Calculated properties

Cs₂SeI₄ (I4/mmm), (001)-plane biaxial strain: +2.4% | WC | elastic strain energy: 1.645 meV per atom | mean in-plane stress σ_∥ (positive = tensile): 0.235 GPa
Ag₂LaYSe₄ (P2/m) | DFT (PBEsol) | formation energy: -1.18 eV per atom